We ran r2SCAN molecular dynamics on the recoil ejection of O from the surface of O/Ge(100) at a coverage of 0.8 nm⁻² (substrate initially bare with p(2×2) buckled dimers) (outward normal impulse on an outermost oxygen atom bound to the surface via 2 germanium neighbors, recoil energy 7.036 eV, one trajectory in a 1.28 nm² simulation cell at 0 K) and found that its peak restoring force on O is 4.36 eV/Å, its outward normal displacement of O at peak force is 1.15 Å, its angle between the flight direction and the surface normal as the O comes clear is 25 degrees, its in-plane kinetic energy of O on leaving the surface is 0.11 eV, its slab kinetic energy as the O atom clears the surface is 0.70 eV and its displacement of the most displaced slab atom as the oxygen atom clears the surface is 0.65 Å.